DFT results

At the r2SCAN+rVV10 level, tetragonal LaRbSe4 (P4/nbm) shows a main component Vzz of the EFG tensor at Rb of -2.72 ×10²¹ V/m², a Rb-site field-gradient asymmetry parameter of 0.00, a magnitude of CQ(Rb) of 8.78 MHz, a maximum rubidium nuclear quadrupole resonance (NQR) frequency of 4.39 MHz, a main component Vzz of the EFG tensor at La of 1.73 ×10²¹ V/m² and a La-site field-gradient asymmetry parameter of 0.00.
At the r2SCAN level, hexagonal Sn6V6Zr (P6/mmm) shows a main component Vzz of the EFG tensor at Zr of -1.62 ×10²¹ V/m², a Zr-site field-gradient asymmetry parameter of 0.57, a magnitude of CQ(Zr) of 6.89 MHz, a maximum zirconium nuclear quadrupole resonance (NQR) frequency of 1.96 MHz, a main component Vzz of the EFG tensor at V of -5.57 ×10²¹ V/m² and a V-site field-gradient asymmetry parameter of 0.64.
At the r2SCAN+rVV10 level, AgHgSeCl (Pbam) shows a main component Vzz of the EFG tensor at Ag of 13.1 ×10²¹ V/m², an Ag-site field-gradient asymmetry parameter of 0.04, a main component Vzz of the EFG tensor at Se of -21.0 ×10²¹ V/m², a Se-site field-gradient asymmetry parameter of 0.07, a main component Vzz of the EFG tensor at Cl of 5.02 ×10²¹ V/m² and a Cl-site field-gradient asymmetry parameter of 0.19.
At the r2SCAN level, orthorhombic Rh3Sr2Sb4 (Fmmm) shows a main component Vzz of the EFG tensor at Sr of 4.56 ×10²¹ V/m², a Sr-site field-gradient asymmetry parameter of 0.04, a magnitude of CQ(Sr) of 33.6 MHz, a maximum strontium nuclear quadrupole resonance (NQR) frequency of 5.61 MHz, a main component Vzz of the EFG tensor at Sb of -22.4 ×10²¹ V/m² and a Sb-site field-gradient asymmetry parameter of 0.20.
According to r2SCAN+U, hexagonal TaCe3O6Br3 (P6_3/m) has a main component Vzz of the EFG tensor at Ta of -44.6 ×10²¹ V/m², a Ta-site field-gradient asymmetry parameter of 0.00, a magnitude of CQ(Ta) of 3422 MHz, a maximum tantalum nuclear quadrupole resonance (NQR) frequency of 733 MHz, a main component Vzz of the EFG tensor at O of -1.31 ×10²¹ V/m² and an O-site field-gradient asymmetry parameter of 0.72.
According to r2SCAN, cubic IrNb6Sb (Pm-3) has a main component Vzz of the EFG tensor at Nb of -8.07 ×10²¹ V/m², a Nb-site field-gradient asymmetry parameter of 0.07, a magnitude of CQ(Nb) of 62.4 MHz, a maximum niobium nuclear quadrupole resonance (NQR) frequency of 10.4 MHz, a main component Vzz of the EFG tensor at Ir of 0.00 ×10²¹ V/m² and a main component Vzz of the EFG tensor at Sb of 0.00 ×10²¹ V/m².
According to r2SCAN, V3Co4Zn (P4/mmm) has a main component Vzz of the EFG tensor at Co of -0.63 ×10²¹ V/m², a Co-site field-gradient asymmetry parameter of 0.76, a magnitude of CQ(Co) of 6.43 MHz, a maximum cobalt nuclear quadrupole resonance (NQR) frequency of 1.29 MHz and a main component Vzz of the EFG tensor at Zn of 0.02 ×10²¹ V/m².
According to r2SCAN, monoclinic RhRuV2 (C2/m) has a main component Vzz of the EFG tensor at V of -0.61 ×10²¹ V/m², a V-site field-gradient asymmetry parameter of 0.63, a magnitude of CQ(V) of 0.769 MHz, a maximum vanadium nuclear quadrupole resonance (NQR) frequency of 0.158 MHz, a main component Vzz of the EFG tensor at Ru of -1.71 ×10²¹ V/m² and a Ru-site field-gradient asymmetry parameter of 0.17.
At the r2SCAN level, cubic Al3IrTi (Pm-3m) shows a main component Vzz of the EFG tensor at Ti of 4.65 ×10²¹ V/m², a Ti-site field-gradient asymmetry parameter of 0.34, a magnitude of CQ(Ti) of 27.8 MHz and a maximum titanium nuclear quadrupole resonance (NQR) frequency of 5.88 MHz.
According to r2SCAN, tetragonal Sr2Cs3F7 (I4/mmm) has a main component Vzz of the EFG tensor at Sr of -0.137 ×10²¹ V/m², a Sr-site field-gradient asymmetry parameter of 0.00, a magnitude of CQ(Sr) of 1.01 MHz and a maximum strontium nuclear quadrupole resonance (NQR) frequency of 0.168 MHz.
At the r2SCAN+rVV10 level, C16H28N6O18P4Zn2 (P-1) shows a main component Vzz of the EFG tensor at Zn of 1.62 ×10²¹ V/m², a Zn-site field-gradient asymmetry parameter of 1, a magnitude of CQ(Zn) of 4.78 MHz and a maximum zinc nuclear quadrupole resonance (NQR) frequency of 1.27 MHz.
At the r2SCAN level, CaAl11 (I41/amd) shows a main component Vzz of the EFG tensor at Ca of 0.40 ×10²¹ V/m², a Ca-site field-gradient asymmetry parameter of 0.00, a magnitude of CQ(Ca) of 0.393 MHz and a maximum calcium nuclear quadrupole resonance (NQR) frequency of 0.084 MHz.
At the r2SCAN level, rhombohedral AlFe3C (R-3m) shows a main component Vzz of the EFG tensor at C of 0.07 ×10²¹ V/m² and a C-site field-gradient asymmetry parameter of 0.00.
According to r2SCAN, rhombohedral GaIn2CoLa6 (R-3) has a main component Vzz of the EFG tensor at La of -9.34 ×10²¹ V/m², a La-site field-gradient asymmetry parameter of 0.06, a magnitude of CQ(La) of 46.5 MHz, a maximum lanthanum nuclear quadrupole resonance (NQR) frequency of 9.96 MHz, a main component Vzz of the EFG tensor at Co of 0.55 ×10²¹ V/m² and a Co-site field-gradient asymmetry parameter of 0.86.
According to r2SCAN, PrRu2Ge2 (I4/mmm) has a main component Vzz of the EFG tensor at Ru of 4.18 ×10²¹ V/m², a Ru-site field-gradient asymmetry parameter of 0.00, a magnitude of CQ(Ru) of 46.5 MHz, a maximum ruthenium nuclear quadrupole resonance (NQR) frequency of 14.0 MHz, a main component Vzz of the EFG tensor at Ge of 8.30 ×10²¹ V/m² and a Ge-site field-gradient asymmetry parameter of 0.00.
At the r2SCAN+rVV10 level, tetragonal Na2NiN6H14 (I4/m) shows a main component Vzz of the EFG tensor at Na of -0.61 ×10²¹ V/m², a Na-site field-gradient asymmetry parameter of 0.56, a magnitude of CQ(Na) of 1.54 MHz, a maximum sodium nuclear quadrupole resonance (NQR) frequency of 0.811 MHz, a main component Vzz of the EFG tensor at Ni of -11.4 ×10²¹ V/m² and a Ni-site field-gradient asymmetry parameter of 0.00.